## hafnon (hafnium silicate), titanium–phosphorus defect pair (Ti_{Hf}–P_{Si}), charge 0, spin 1/2, about C2v symmetry, nucleus: Ti with 8 O at 2.08 to 2.63 Å, part of the defect and with the most spin
PBEsol on HSE06 geometries results
remark: transition-metal guests' couplings missed their lab check; much of the isotropic part may be the PAW potential's error; the orbital term is left out, and may be large
isotropic ⁴⁷Ti hyperfine coupling a: 40.4 MHz

## amorphous SiOₓ with x = 1.5 (modelled as Si44O66), reaction Si-O + HCl → Si-Cl + H-O of one molecule with one Si-O bond, at one 1.63 Å bond picked as typical, with the attacked Si bonded to 3 O and 1 Si, and the leaving O to 2 Si at an angle of 146° to the bond
r²SCAN+rVV10 results
remark: this method missed its lab check on reaction energies; the glass is a bond-switching model; the attacked bond doesn't fully break
free energy of reaction (each gas at 1 bar, 25 °C): 1.67 eV
free energy of reaction (each gas at 1 bar, 400 °C): 2.25 eV
free energy of reaction (each gas at 1 bar, 900 °C): 3.00 eV

## interfacial diffusion of Cl at the Rh(111)/α-quartz SiO₂(0001) coincidence interface with O termination, periodic interface cell with 13:4 surface cells, 13.9° between the lattices, SiO₂ strain -1.5% × -1.5%
RPBE results
remark: the same calculation in r2SCAN missed its lab check; an idealized interface; may depend on the cell's width; metastable, as the host can rebuild around the defect
segregation energy from its most stable site in bulk Rh (negative if bound): -3.30 eV

## bare Ge(100), with buckled dimers (p(2×2)), Cl atom (bonded to Mo, and to Ge of the surface; one of 4 alike) of intact adsorbed MoOCl4, coverage 0.78 per nm²
PBEsol ΔSCF on r²SCAN+rVV10 geometries results
remark: not checked against measurements; at best metastable, as a reacted form is lower
core-level Cl 2p3/2 binding-energy shift (relative to Cl bonded to Mo in gaseous MoOCl4): -1.90 eV

## F on O's site in amorphous Ga2O3, at an O site originally bonded to Ga at 1.86 Å, Ga at 1.86 Å, Ga at 1.91 Å
hybrid DFT (HSE06) results
remark: a learned potential made the glass; not checked against measurements; one site in one model
Fermi level, counted upwards from the conduction band minimum, at which the ion takes two electrons and parts into a neutral O vacancy and a distant ion (charge +1): -0.31 eV

## O vacancy near the interface of SiO₂ on strain-relaxed Si₀.₂₅Ge₀.₇₅(001), 1.4 Å into the amorphous SiO2 from interface 1, total charge 0, reaction: Si-Si + H2 → Si-H + H-Si
HISS + transition-state theory with a kT/h prefactor results
remark: one path at one site in one model; the products have a lower arrangement; not checked against measurements
log10 of the zero-point-corrected reverse rate per second (at 125 °C): -10.9
log10 of the zero-point-corrected reverse rate per second (at 400 °C): -0.9

## Si₃₀C₁₀O₅₅H₃₀ model of organosilicate glass (SiCOH) with a methyl-to-silicon ratio of 1:3, reaction Si-CH3 + HBr → Si-Br + CH4 of one molecule with one Si-CH3 bond, at one 1.84 Å bond picked for a low product, with the attacked Si bonded to 3 O and 1 C, and the leaving C to 3 H and 1 Si at angles of 111°, 111° and 111° to the bond, with the molecule beside it, before it reacts
r²SCAN+rVV10 results
remark: the glass is a bond-switching model
distance from the attacked Si to the leaving C: 1.84 Å
distance from the attacked Si to the molecule's Br: 7.19 Å
distance from the molecule's Br to the transferred H: 1.43 Å
distance from the leaving C to the transferred H: 6.52 Å

## In-Ga-Zn oxide (amorphous, 5:1:3 metal atomic ratio), O atom (bonded to 2 In, 1 Ga and 1 Zn at 1.92 to 2.20 Å), pristine, quenched model 6
DFT (r2SCAN) results
remark: such values missed their lab check; a learned potential made the glass
quadrupole coupling C_Q of ¹⁷O: -1.72 MHz
field-gradient asymmetry η: 0.67

## H GB diffusion, Σ13 (431)[1̄11] symmetric tilt boundary in bcc Mo
DFT (PBEsol) results
remark: the same calculation in r2SCAN missed its lab check
energy of the substitutional H above the most stable state of H there: 1.45 eV
energy of the interstitial H above the most stable state of H there: 0.00 eV

## C diffusion along the coincidence interface of Ir(111) with Ti-terminated TiN(111), matched at 16:13 surface cells, rotated by 13.9°, TiN strained by 0.8% and 0.8%
DFT (PBEsol) results
remark: the same calculation in r2SCAN missed its lab check; an idealized interface; metastable, as the host can rebuild around the defect
segregation energy from its most stable site in bulk Ir (negative if bound): -2.19 eV

## clean (110) surface of GaAs, S atom (in SH; bonded to H, and to Ga of the surface) of the adsorbed product of the step H2S → SH* + H* (H2S dissociates at a bond to H), areal coverage of 0.74 per square nanometer
PBEsol ΔSCF on r²SCAN+rVV10 geometries results
remark: not checked against measurements; the product may have lower forms
core-level S 2p3/2 binding-energy shift (relative to S bonded to 2 H in gaseous H2S): -3.82 eV

## diamond cubic silicon, tellurium–gold defect pair (Te_{Si}–Au_{Si}), charge +1, spin 1, about C3v symmetry, nucleus: Si with 4 Si at 2.35 to 2.36 Å, 5.92 Å from the atom with the most spin, mean of 6 alike
PBEsol on HSE06 geometries results
remark: the ground state is unsure
net spin on the atom (in its Voronoi cell): 0.034 electrons

## non-crystalline In-Ga oxide of metal composition In:Ga = 1:2, O atom (bonded to 2 In and 2 Ga; 2.84 Å from the defect) at interstitial H (charge -1; as H on metal; nearest metals In at 1.8 Å, Ga at 1.9 Å, Ga at 2.6 Å, In at 2.7 Å and Ga at 3.2 Å)
DFT (r2SCAN) results
remark: such values missed their lab check; a learned potential made the glass; usually not the lowest form at this charge
quadrupole coupling C_Q of ¹⁷O: 1.84 MHz
field-gradient asymmetry η: 0.58

## 4H-SiC(0001) surface with each topmost Si atom terminated by one OH group, band of the O-H stretch of hydrogen-bonded OH bonded to Si (9 modes per cell) at the reacting site before the step O-H* + MoO2Cl2 → O-MoO2Cl* + HCl, computational cell 1.0 nm² in area
DFT (PBEsol) results
remark: an idealized termination
harmonic wavenumber (intensity-weighted mean): 3459 cm-1

## amorphous HfO₂ film on amorphous InGaZnO₄, O atom (bonded to 1 H at 1.00 Å and 2 Ga at 1.89 to 1.95 Å; bonded to the added H; 3.3 Å into the amorphous InGaZnO4 from the interface) at interstitial H (charge +1; 4.0 Å into the amorphous InGaZnO4 from the interface) in a stack
hybrid DFT (HSE06) results
remark: one small model of the interface
intrinsic-atomic-orbital (IAO) charge of O (ground state): -0.72 e

## reaction Al(CH₃)₃Cl* + RuCl(CO)₃* → Ru(CH₃)Cl(CO)₃* + Al(CH₃)₂Cl* on the Al/Ru-terminated RuAl(110) surface
r²SCAN+rVV10//rev-vdW-DF2 results
remark: the same calculation in rev-vdW-DF2 missed its lab check; the barrier may be far too high, as the path may not begin at the reactant's lowest pose; only an estimate, as no saddle converged; the slab's lower magnetic state isn't used
activation barrier from the separately adsorbed reactants: 1.46 eV